DFT results

Q: What does DFT-r2SCAN give for Co7Nb2 [C2/m, #12] (remark: doubtful)?
A: The magnetic moment per atom is 1.09 μ_B/atom.

Task: estimate the TM result for CrNi5 [P4/mmm].
Answer: magnetic moment per atom 0.40 μ_B/atom

Task: estimate the DFT-HSE06 result for Fe6GeGa [P-6m2].
Answer: magnetic moment per atom 2.20 μ_B/atom

Q: What does DFT-r2SCAN give for VCsSSe2(010) surface [P-1, #2] (t_film = 6.6 Å)?
A: The magnetic moment per atom is 0.00 μ_B/atom.